Calculated properties

When an O atom (neighbours Ga at 1.89 Å (which has 6 O), In at 2.23 Å (6 O), In at 2.26 Å (6 O), In at 2.28 Å (4 O); 3.51 Å from the defect) at an O vacancy (charge 0; the missing O was bonded to 2 In and 2 Ga; nearest metals In at 1.7 Å, Ga at 1.7 Å, In at 2.1 Å, Ga at 2.9 Å and Ga at 3.6 Å) in a-InGaO (In:Ga = 2:1) is calculated with LAK on r2SCAN geometries (remark: such values missed their lab check; a learned potential made the glass; includes a lasting rearrangement of the glass; the sign means little, as η is near 1), the quadrupole coupling C_Q of ¹⁷O is -1.80 MHz and the field-gradient asymmetry η is 0.92.
When an O atom (bonded to 3 Ga at 1.86 to 1.94 Å) in amorphous oxide with a metal composition of In:Ga:Zn = 1:2:1 (quenched, defect-free, sample ID 8) is calculated with r²SCAN (remark: such values missed their lab check; a learned potential made the glass), the quadrupole coupling C_Q of ¹⁷O is 4.52 MHz and the field-gradient asymmetry η is 0.30.
We ran LAK on r2SCAN geometries on an O atom (bonded to 1 Ga and 3 Zn; 3.59 Å from the defect) at interstitial H (charge -1; as H on metal; nearest metals Ga at 1.5 Å, Ga at 2.6 Å, Zn at 2.9 Å, Zn at 3.0 Å and Ga at 3.1 Å) in amorphous Ga-Zn oxide (Ga:Zn = 1:2) (remark: such values missed their lab check; a learned potential made the glass; usually not the lowest form at this charge; includes a lasting rearrangement of the glass) and found that its quadrupole coupling C_Q of ¹⁷O is -2.44 MHz.
When an O atom (bonded to 2 Ga and 1 Zn; 3.07 Å from the defect) at an O vacancy holding one H (charge +1; as H on metal; the missing O was bonded to 3 Ga; nearest metals Ga at 1.6 Å, Ga at 2.2 Å, Ga at 2.7 Å, Zn at 3.2 Å and Ga at 3.5 Å) in a-GaZnO (Ga:Zn = 2:1) is calculated with LAK on r2SCAN geometries (remark: such values missed their lab check; a learned potential made the glass), the quadrupole coupling C_Q of ¹⁷O is 4.78 MHz.
When an O atom (bonded to 3 Ga at 1.89 to 1.92 Å) in amorphous In-Ga oxide (In:Ga = 1:1) (defect-free, quenched sample 7) is calculated with HSE06 on r2SCAN geometries (remark: such values missed their lab check; a learned potential made the glass), the quadrupole coupling C_Q of ¹⁷O is 6.48 MHz.
We ran HSE06 on r2SCAN geometries on an O atom (bonded to 2 Ga and 1 Zn; 3.43 Å from the defect) at an O vacancy (charge +2; the missing O was bonded to 1 Ga and 2 Zn; nearest metals Zn at 2.2 Å, Ga at 2.7 Å, Zn at 2.8 Å, Zn at 3.0 Å and Ga at 3.5 Å) in a-InGaZnO₄ obtained at a quenching rate of 3 K ps⁻¹ (remark: such values missed their lab check; a learned potential made the glass; includes a lasting rearrangement of the glass) and found that its quadrupole coupling C_Q of ¹⁷O is 5.93 MHz.
When an O atom (bonded to 3 In at 2.04 to 2.11 Å) in a-InZnO (In:Zn = 2:1) (quenched, defect-free, sample ID 8) is calculated with r²SCAN (remark: such values missed their lab check; a learned potential made the glass), the quadrupole coupling C_Q of ¹⁷O is 4.49 MHz and the field-gradient asymmetry η is 0.37.
We ran r²SCAN on an O atom (bonded to 1 In and 2 Ga at 1.84 to 2.13 Å) in a-InGaO (In:Ga = 1:5) (quenched, defect-free, sample ID 5) (remark: such values missed their lab check; a learned potential made the glass) and found that its quadrupole coupling C_Q of ¹⁷O is 5.57 MHz and its field-gradient asymmetry η is 0.39.